{"compound": "SrB2PtO6", "space_group": "R-3", "system": "+3% biaxial strain in the (11-20) plane, other dimensions held", "method": "r2SCAN", "strain energy E_s [meV atom⁻¹]": 17.08, "half-trace of the in-plane stress tensor (compression negative) [GPa]": 7.362}
{"compound": "NaAgZnS2", "space_group": "P3m1", "method": "PBEsol", "E_form [eV/atom]": -0.61}
{"compound": "orthorhombic In1 La1 Li4", "space_group": "Cmmm", "method": "r2SCAN", "E_form [eV/atom]": -0.19}
{"compound": "KHBr2", "space_group": "R-3m", "system": "-1.2% uniaxial strain along [1-100]", "method": "PBEsol", "strain energy E_s [meV atom⁻¹]": 0.073, "tension-positive uniaxial stress [GPa]": -0.057}
{"compound": "trigonal C1 V2", "space_group": "P-3m1", "system": "+3% [0001] uniaxial strain", "method": "SCAN", "DOS within ~0.2 eV of E_F [states/eV per atom]": 0.396, "strain energy E_s [meV atom⁻¹]": 11.14, "tension-positive uniaxial stress [GPa]": 11.89}
{"compound": "tetragonal Mg1 Pd2 Zr1", "space_group": "I4/mmm", "method": "PBEsol", "calculated energy band gap [eV]": 0.00}
{"compound": "tetragonal Ni2 Si2 Ta1", "space_group": "I4/mmm", "system": "at the lattice parameters of HfNi2Si2", "method": "PBEsol", "remark": "without LO-TO splitting", "highest optical phonon frequency at Γ [cm^-1]": 533}
{"compound": "HfTaAg", "space_group": "P4/nmm", "method": "SCAN", "E_form [eV/atom]": -0.08}
{"compound": "tetragonal Co1 Cu1 P1", "space_group": "P4/nmm", "method": "PET-OMat-S (machine-learned potential)", "atomic volume [A^3/atom]": 12.0}
{"compound": "ZrTi2Cu", "space_group": "P4/mmm", "method": "r2SCAN", "E_form [eV/atom]": -0.02}
{"compound": "orthorhombic La1 Pd4 Zn1", "space_group": "Cmmm", "system": "(100)-plane biaxial strain: -4.5%", "method": "HSE06", "lowest ω_opt(Γ) (< 0 if imaginary) [cm^-1]": 48.65}
{"compound": "trigonal Ge1 O8 Sr1 V2", "space_group": "P-3", "method": "PBEsol", "calculated minimum vertical band gap [eV]": 3.237}
{"compound": "monoclinic As2 Ca1 O8 Pt1", "space_group": "C2/m", "system": "(001) biaxial strain, ε_∥ = +2%, ε_⊥ = 0", "method": "HSE06", "calculated energy band gap [eV]": 3.11}
{"compound": "rhombohedral Ge2 S3 Se1 Sn2", "space_group": "R3m", "method": "HSE06", "atomic volume [A^3/atom]": 23.9}
{"compound": "rhombohedral Al3 Bi2 Ga1 P2", "space_group": "R3m", "method": "MACE-MPA-0 (machine-learned potential)", "remark": "without LO-TO splitting", "highest optical phonon frequency at Γ [cm^-1]": 412}
{"compound": "cubic F6 Ga1 Nb1", "space_group": "Fm-3m", "method": "HSE06", "crystallographic density D_x [g/cm³]": 2.435, "avg. NN distance r_NN [Å]": 1.992, "lattice parameter a [Å]": 9.104, "⟨d⟩ from the Ga site to its 6 NNs [Å]": 2.654}
{"compound": "orthorhombic Ge1 In1 La2", "space_group": "Amm2", "method": "r2SCAN", "intrinsic resistivity at 300 K [μΩ·cm]": 116.3}
{"compound": "monoclinic Ge1 Sn7", "space_group": "Cm", "method": "HSE06", "remark": "doubtful: it includes the strain energy of another functional's geometry", "E_form [eV/atom]": 0.04}
{"compound": "Pt5CdP", "space_group": "P4/mmm", "method": "r2SCAN", "crystallographic density D_x [g/cm³]": 16.90, "avg. NN distance r_NN [Å]": 2.531, "lattice parameter a [Å]": 3.935, "unit-cell parameter c [Å]": 7.101, "⟨d⟩ from the Cd site to its 12 NNs [Å]": 2.857}
{"compound": "tetragonal Ba1 Cu1 Ga1", "space_group": "P4/nmm", "method": "MACE-MPA-0 (machine-learned potential)", "lowest ω_opt(Γ) (< 0 if imaginary) [cm^-1]": -27.07}
{"compound": "tetragonal C1 Fe1 Y1", "space_group": "P4/nmm", "method": "PBEsol", "calculated energy band gap [eV]": 0.00}
{"compound": "tetragonal Ru3 Ti2 Zr1", "space_group": "P4/mmm", "method": "PBEsol", "ab-plane ρ × λ [10⁻¹⁶ Ω m²]": 15.12, "c-axis resistivity scaling figure of merit (ρ_0λ) [10⁻¹⁶ Ω m²]": 17.11, "Hill-averaged Poisson ratio": 0.305, "polycrystalline longitudinal sound velocity [km s⁻¹]": 6.233, "transverse wave speed c_T in a polycrystalline solid [km s⁻¹]": 3.299, "elastic Debye temperature θ_D [K]": 444.6}
{"compound": "trigonal C4 Ge1 Si4 Sn1", "space_group": "P3m1", "method": "HSE06", "calculated energy band gap [eV]": 0.00}
{"compound": "tetragonal Fe2 Li1 P1 Si1", "space_group": "I4mm", "method": "r2SCAN", "lowest ω_opt(Γ) (< 0 if imaginary) [cm^-1]": 227.1}